DFT results

## CuAgAl₂Se₂Te₂ (No. 1)
r²SCAN+SOC results
average electron effective mass: 0.14 mₑ

## ordered Sc₀.₂₅In₀.₂₅Al₀.₅N (No. 115), +1.2% biaxial strain in the (100) plane
PET-MAD-S 1.6 (machine-learned potential) results
strain energy: 4.003 meV/atom
average in-plane stress (tensile positive): 4.202 GPa

## Cu₃UO₄ (No. 139)
DFT (r2SCAN) results
net magnetization: 0.13 μ_B/atom

## SnCd4Se5 (I-4), +2% biaxial strain in the (001) plane
DFT (r2SCAN) results
remark: without LO-TO splitting
highest Γ-point phonon frequency: 177 1/cm

## Ba₂IrZnO₆ (No. 225), +2% biaxial strain in the (001) plane, other dimensions held
SCAN+rVV10 results
remark: not the ground state
net magnetization: 0.30 μ_B/atom

## Cs₄H₄TeS₃ (No. 8), on the lattice of Rb4H4TeS3
BLYP+D3 results
computed direct band gap: 1.374 eV

## ordered Hg₀.₂₅Zn₀.₇₅Se₀.₂₅Te₀.₇₅ (No. 25)
r²SCAN+D3(BJ)-ATM results
remark: doubtful
hole eff. mass (directional harmonic avg.): 0.456 mₑ

## PtAg₃ (No. 12)
DFT (LDA) results
remark: doubtful: it includes the strain energy of another functional's geometry
E_f: 0.03 eV/atom

## MgZnSe2 (R3m), at 3 GPa
hybrid DFT (HSE06) results
computed band gap: 2.96 eV

## BeCdHg2Te4 (I-4)
hybrid DFT (HSE06) results
average volume per atom: 31.5 Å³ per atom

## GeO₂ (No. 62)
evGW0@r²SCAN results
computed band gap: 5.99 eV
experimental value: GeO2 (amorphous): optical gap 5.6 eV (absorption edge, fused glass)

## Cd2Ni3Si (R-3m)
hybrid DFT (HSE06) results
average volume per atom: 13.6 Å³ per atom

## ordered Sn₀.₅Ge₀.₅AsSe (No. 52)
rVV10 results
average volume per atom: 28.6 Å³ per atom

## Ga2Al2S2TeSe3 (P1)
DFT-PBEsol results
average volume per atom: 24.7 Å³ per atom

## MgAs₄O₈ (No. 2)
PBEsol+D3(BJ) results
average electron effective mass: 0.95 mₑ

## Be₃Hg₂ZnS₆ (No. 156), -3.6% biaxial strain in the (0001) plane
sX-LDA results
average volume per atom: 17.4 Å³ per atom

## V3Te (Pm-3m)
MACE-MPA-0 (machine-learned potential) results
lowest Γ-point phonon frequency excluding acoustic modes (imaginary reported as negative): -47.92 1/cm

## Pb₄HgSe₂Te₃ (No. 160)
rev-vdW-DF2 results
hole eff. mass (directional harmonic avg.): 0.723 mₑ

## InMg (No. 123)
PBEsol+SOC results
remark: doubtful
average electron speed at the Fermi level: 12.55 10⁵ m/s

## purple plague (AuAl₂) (No. 225)
LDA (VWN) results
computed band gap: 0.00 eV
experimental value: band gap 0 eV (a metal, no gap)

## Fe2Al3 (P-3m1)
DFT (LDA) results
computed band gap: 0.00 eV

## LuAlSi2O7 (C2)
AM05 results
mixing energy relative to Lu₂Si₂O₇ and Al₂Si₂O₇ in the C2/m structure: 5.465 meV/atom

## PtRh (No. 123)
DFT (r2SCAN) results
ρ × λ parallel to the c axis: 3.211 10⁻¹⁶ Ω m²

## TiWRuC (No. 187)
hybrid DFT (HSE06) results
computed band gap: 0.00 eV